Computed values

1. bare Cu(111), reacted Si2Cl6 (split into Cl5Si2 (on Cu) and Cl (on Cu)), coverage 1.14 per nm²: r2SCAN on r2SCAN+rVV10 geometries (remark: other products may be lower) work function with the adsorbate present 5.06 eV
2. gas-phase protolysis Ru(C2H5)Cp(CO)2 + CH3OH → Ru(CH3O)Cp(CO)2 + C2H6: ωB97M-V//ωB97X-D3(BJ) (remark: this method missed its lab check on transition metals' reaction enthalpies) Δ_rH(298 K) 10.5 kJ/mol, ΔG_rxn (100 °C, 1 bar) 16.3 kJ/mol, ΔG_rxn (200 °C, 1 bar) 18.0 kJ/mol, ΔG_rxn (300 °C, 1 bar) 19.8 kJ/mol, ΔG_rxn (400 °C, 1 bar) 21.7 kJ/mol
3. amorphous oxide with a metal composition of In:Ga:Zn = 2:1:1, O atom (bonded to 2 In, 1 Ga and 1 Zn; 2.83 Å from the defect) at interstitial H (charge -1; as H on metal; nearest metals In at 1.8 Å, Ga at 2.6 Å, Zn at 2.7 Å, Zn at 2.7 Å and In at 2.7 Å): LAK on r2SCAN geometries (remark: such values missed their lab check; a learned potential made the glass; usually not the lowest form at this charge; includes a lasting rearrangement of the glass) ¹⁷O C_Q 3.85 MHz
4. decomposition of surface-bound CH into carbon and H adatoms on Co(0001): r2SCAN+rVV10//rev-vdW-DF2 (remark: the same calculation in rev-vdW-DF2 missed its lab check) activation energy from the adsorbed reactant 1.22 eV
5. MoI adsorbed on Mo(321): RPBE//rev-vdW-DF2 (remark: the same calculation in rev-vdW-DF2 missed its lab check; some starts fell apart, so it may be short-lived) reaction energy of formation from solid molybdenum, gaseous HI and gaseous H2 -1.83 eV
6. MoO2Cl2 adsorbed on hydroxylated monoclinic HfO2(001), with 7.6 bridging OH per nm², coverage 0.95 per nm², intact: r2SCAN+rVV10 shortest bond from adsorbate Cl to surface Hf 2.93 Å, shortest bond from adsorbate O to surface Hf 2.29 Å, shortest bond from adsorbate Mo to surface O 1.92 Å, shortest donor-H-to-acceptor distance in O-H···O hydrogen bonds from the surface 2.05 Å, largest adsorption-induced change in Mo-Cl bond length 0.363 Å, largest adsorption-induced change in Mo-O bond length 0.078 Å
7. substitutional Ru at the Co site 0.2 Å below the Al/Co-terminated CoAl(110) surface: r2SCAN+rVV10 on rescaled rev-vdW-DF2 geometries (remark: the same calculation in rev-vdW-DF2 missed its lab check on pure metals; the slab may have a lower magnetic state; run without spin, though it may be magnetic) substitution energy of Ru for Co relative to solid Ru and ferromagnetic bulk Co -0.36 eV, solute segregation energy (zero at the corresponding site 4.1 Å deep, negative where this site is more stable) -0.03 eV
8. gas-phase negative-ion formation process SbBr + e⁻ → Br + Sb⁻: ωB97M-V//ωB97X-D3(BJ) (remark: not checked against measurements) 0 K thermochemical limit for the reaction 1.51 eV
9. amorphous InGaZnO4 (a-InGaZnO4), In atom (bonded to 6 O; 2.60 Å from the defect) at an O vacancy holding two H (charge +2; as one H on metal and a hydroxyl; the missing O was bonded to 2 In, 1 Ga and 1 Zn; nearest metals In at 2.0 Å, Zn at 2.1 Å, Ga at 2.3 Å, In at 2.8 Å and Zn at 3.2 Å): r²SCAN (remark: such values missed their lab check, which had only other elements; a learned potential made the glass) ¹¹⁵In C_Q 188 MHz, electric-field-gradient (EFG) asymmetry η 0.59
10. polar Pca2₁ phase of ZrO2 with 3.12 cat.% La and 3.12 cat.% Ta, fully relaxed, single Zr30LaTaO64 SQS: HSE (remark: not checked against measurements) average ion-clamped dielectric constant ε_∞ 4.69
11. MoOBr2 adsorbed on Si-terminated hexagonal MoSi2(10-11): detailed balance with unit sticking on RPBE//rev-vdW-DF2 (remark: the same calculation in rev-vdW-DF2 missed its lab check on binding energies) base-10 logarithm of the desorption rate constant in s⁻¹ at 200 °C -9.3, base-10 logarithm of the desorption rate constant in s⁻¹ at 300 °C -4.4, base-10 logarithm of the desorption rate constant in s⁻¹ at 400 °C -1.0
12. clean Pt(111), one impact of a neutral 14.3 eV Xe atom, θ_i = 45° from the normal, impact parameters b_1 = 1.53 Å and b_2 = 1.54 Å (both top-layer Pt), T_s = 0 K, depth = 0 at the topmost host atom, negative above: r2SCAN molecular dynamics (remark: one trajectory, not a mean) total kinetic energy of the slab atoms after 86.7 fs 1.00 eV, total kinetic energy of the slab atoms after 90.3 fs 1.57 eV, total kinetic energy of the slab atoms after 128.8 fs 2.80 eV, total kinetic energy of the slab atoms after 184.9 fs 2.13 eV, total kinetic energy of the slab atoms after 239.8 fs 1.66 eV, total kinetic energy of the slab atoms after 276.5 fs 2.00 eV